DFT results

At the optB88-vdW//rev-vdW-DF2 level, CHCCHCHC* → CCHCHC* + CH* on Rh(111) (remark: the same calculation in rev-vdW-DF2 missed its lab check) shows an activation barrier from the adsorbed reactant of 0.89 eV. According to r²SCAN+rVV10//rev-vdW-DF2, the dissociation step Al(N(CH3)2)2F(ad) → Al(N(CH3)2)2(ad) + F(ad) on the Al/Co-terminated CoAl(110) slab (remark: the same calculation in rev-vdW-DF2 missed its lab check; the slab's lower magnetic state isn't used; the top lies below the separated reactants or products) has an activation barrier from the adsorbed reactant of 0.67 eV and an energy of the transition state relative to the gas-phase reactant of -2.03 eV. According to optB88-vdW//rev-vdW-DF2, cleavage of chlorine from surface-bound SiHCl, with SiH and Cl both staying adsorbed, on CoSi2(111) terminated by silicon (remark: the same calculation in rev-vdW-DF2 missed its lab check; the barrier may be too low, as DFT didn't follow the whole path) has an activation barrier from the adsorbed reactant of 0.79 eV. At the RPBE//rev-vdW-DF2 level, the reaction MoO2N* → MoO2* + N* on Mo/N-terminated β-Mo2N(001) shows an activation barrier from the adsorbed reactant of 0.94 eV. According to r²SCAN+rVV10//rev-vdW-DF2, O elimination from cyclo[CH(O)CHCHCHCHCH]* to give C6H6* and O* on the (110) facet of Mo (remark: the same calculation in rev-vdW-DF2 missed its lab check) has an activation barrier from the adsorbed reactant of 0.19 eV. According to r²SCAN+rVV10//rev-vdW-DF2, the reaction Ti(N(CH3)2)2* → Ti(CH3NCH2)(N(CH3)2)* + H* on Al-terminated γ-TiAl(110) (remark: the same calculation in rev-vdW-DF2 missed its lab check; the energy of spin polarization is rev-vdW-DF2's; the barrier may be too low, as DFT didn't follow the whole path; the slab's lower magnetic state isn't used) has an activation barrier from the adsorbed reactant of 0.56 eV. At the RPBE//rev-vdW-DF2 level, cleavage of hydrogen from surface-bound CH3CCHCCH3, with CH3CCHCCH2 and H both staying adsorbed, on RuAl(100) terminated by aluminum shows an activation barrier from the adsorbed reactant of 1.27 eV. At the rev-vdW-DF2 level, the dissociation of adsorbed SiF2N(CH3)2 into adsorbed N(CH3)2 and SiF2 on the Si-terminated (112) surface of tetragonal MoSi2 (remark: this method missed its lab check) shows an activation barrier from the adsorbed reactant of 0.69 eV. According to r²SCAN+rVV10//rev-vdW-DF2, WOBr3(ads) → WOBr2(ads) + Br(ads) on the W(110) surface (remark: the same calculation in rev-vdW-DF2 missed its lab check; a bond is so stretched that an adsorbate may be little more than its pieces; the barrier may be too low, as DFT didn't follow the whole path; the path may not begin at the reactant's pose; DFT didn't follow the whole path) has an activation barrier from the adsorbed reactant of 0.09 eV. According to optB88-vdW//rev-vdW-DF2, the reaction SiHN(CH3)2* → SiN(CH3)2* + H* on Ni/Si-terminated NiSi(111) (remark: the same calculation in rev-vdW-DF2 missed its lab check) has an activation barrier from the adsorbed reactant of 0.78 eV. At the r²SCAN+rVV10//rev-vdW-DF2 level, (CH3)3CNH2(ads) → CH3C(CH2)(CH3)NH2(ads) + H(ads) on the Cu(111) surface (remark: the same calculation in rev-vdW-DF2 missed its lab check) shows an activation barrier from the adsorbed reactant of 1.42 eV and an energy of the transition state relative to the gas-phase reactant of 0.29 eV. At the r²SCAN+rVV10//rev-vdW-DF2 level, the reaction CHOH* → COH* + H* on N-terminated ε-TaN(10-11) (remark: the same calculation in rev-vdW-DF2 missed its lab check) shows an activation barrier from the adsorbed reactant of 0.77 eV. According to r²SCAN+rVV10//rev-vdW-DF2, Ti(NH2)I4* → Ti(NH2)I3* + I* on N/Ti-terminated TiN(100) (remark: the same calculation in rev-vdW-DF2 missed its lab check) has an activation barrier from the adsorbed reactant of 0.29 eV. According to optB88-vdW//rev-vdW-DF2, the elementary step Al(CH3CH(CH2)CH3)I* → I* + Al(CH3CH(CH2)CH3)* on the Al/Sc termination of Al3Sc(111) (remark: the same calculation in rev-vdW-DF2 missed its lab check) has an activation barrier from the adsorbed reactant of 0.06 eV. At the rev-vdW-DF2 level, H loss from cyclo[CH2CH2CH2CH2CH2CH2]* to the surface, giving cyclo[CH2CH2CH2CH2CH2CH]* + H*, on Ir(111) (remark: this method missed its lab check) shows an activation barrier from the adsorbed reactant of 0.62 eV and an energy of the transition state relative to the gas-phase reactant of -0.09 eV. According to rev-vdW-DF2, the reaction AlH3(N(CH3)3)* → AlH3* + N(CH3)3* on Al/Ni-terminated NiAl(110) precovered with 22.4 Ni per nm² (lateral cell area: 0.94 nm²) (remark: this method missed its lab check on clean surfaces' barriers; a bond is so stretched that an adsorbate may be little more than its pieces; an adsorbed state may be short-lived; it may split as it lands; the barrier may be far too high, as the path may not begin at the reactant's lowest pose; only an estimate, as no saddle converged) has an activation barrier from the adsorbed reactant of 1.02 eV. According to rev-vdW-DF2, bond scission in adsorbed C2H4 to give 2 CH2* on Ru(10-11) (remark: this method missed its lab check) has an activation barrier from the adsorbed reactant of 0.82 eV and an energy of the transition state relative to the gas-phase reactant of -0.82 eV. According to rev-vdW-DF2, the reaction Ta(cyclo[CCHCHCHCH])(Cp)* → Ta(Cp)* + cyclo[CCHCHCHCH]* on Si-terminated TaSi2(10-12) (remark: this method missed its lab check) has an activation barrier from the adsorbed reactant of 0.86 eV. At the r²SCAN+rVV10//rev-vdW-DF2 level, the reaction CHC* → CH* + C* on Si-terminated MnP-type RhSi(011) (axes b < a < c) (remark: the same calculation in rev-vdW-DF2 missed its lab check) shows an activation barrier from the adsorbed reactant of 2.96 eV. According to r²SCAN+rVV10//rev-vdW-DF2, hydrogen transfer from CH2CH* to the Sc/Si-terminated ScSi(010) surface (c < a < b axis convention) to give C2H2* and H* (remark: the same calculation in rev-vdW-DF2 missed its lab check) has an activation barrier from the adsorbed reactant of 1.19 eV. At the rev-vdW-DF2 level, the reaction AlH2(CH3)* → AlH(CH3)* + H* on Al/Ir-terminated IrAl(110) (remark: this method missed its lab check; a bond is so stretched that an adsorbate may be little more than its pieces) shows an activation barrier from the adsorbed reactant of 0.12 eV. According to rev-vdW-DF2, the reaction Ni(dmap)2* → Ni(dmap)* + dmap* on Ni(111) (dmap: 1-dimethylamino-2-propoxide) (remark: this method missed its lab check; DFT didn't follow the whole path) has an activation barrier from the adsorbed reactant of 0.83 eV and an energy of the transition state relative to the gas-phase reactant of -1.45 eV. At the RPBE//rev-vdW-DF2 level, scission of HCHO* into HCO* and H* on the (100) face of the δ phase of Ni2Si terminated by Ni (axes b < a < c) shows an activation barrier from the adsorbed reactant of 0.28 eV and an energy of the transition state relative to the gas-phase reactant of -0.16 eV. According to rev-vdW-DF2, the bond scission of adsorbed CH2NC that gives CH2* and CN* on the Si-terminated (111) surface of NiSi2 (remark: this method missed its lab check) has an activation barrier from the adsorbed reactant of 1.05 eV. According to optB88-vdW//rev-vdW-DF2, the reaction CCCC* → CCC* + C* on Ru/Si-terminated CsCl-type RuSi(110) (remark: the same calculation in rev-vdW-DF2 missed its lab check; the surface itself rearranges) has an activation barrier from the adsorbed reactant of 1.49 eV. According to RPBE//rev-vdW-DF2, the dissociation of adsorbed BCl into adsorbed B and Cl on Co(0001) has an activation barrier from the adsorbed reactant of 1.29 eV. At the rev-vdW-DF2 level, SiClOCH(CH3)2(ads) → CH3CH(CH3)O(ads) + SiCl(ads) on C54-phase TiSi2(111) with Si termination (remark: this method missed its lab check) shows an activation barrier from the adsorbed reactant of 0.63 eV. According to r²SCAN+rVV10//rev-vdW-DF2, the decomposition of adsorbed SiCl3N(CH3)2 to adsorbed SiCl2N(CH3)2 and adsorbed Cl on silicon-terminated TiSi(210) (indexed with b < c < a) (remark: the same calculation in rev-vdW-DF2 missed its lab check) has an activation barrier from the adsorbed reactant of 0.35 eV and an energy of the transition state relative to the gas-phase reactant of -0.56 eV. At the RPBE//rev-vdW-DF2 level, SiFI2(ads) → SiFI(ads) + I(ads) on Si-terminated IrSi(011) (axes b < a < c) (remark: the saddle has no imaginary mode on a rigid slab) shows an activation barrier from the adsorbed reactant of 0.19 eV. According to optB88-vdW//rev-vdW-DF2, H2O* → OH* + H* on Al/Rh-terminated RhAl(110) (remark: the same calculation in rev-vdW-DF2 missed its lab check) has an activation barrier from the adsorbed reactant of 0.52 eV and an energy of the transition state relative to the gas-phase reactant of -0.03 eV. At the rev-vdW-DF2 level, Co(CH2CHCH2)(CO)3* → Co(CH2CHCH)(CO)3* + H* on Co/Si-terminated CoSi(100) (remark: this method missed its lab check) shows an activation barrier from the adsorbed reactant of 0.55 eV and an energy of the transition state relative to the gas-phase reactant of -1.46 eV. At the rev-vdW-DF2 level, the reaction ZrCl* → Zr* + Cl* on Si-terminated ZrSi2(021) (axes c < a < b) (remark: this method missed its lab check) shows an activation barrier from the adsorbed reactant of 1.32 eV.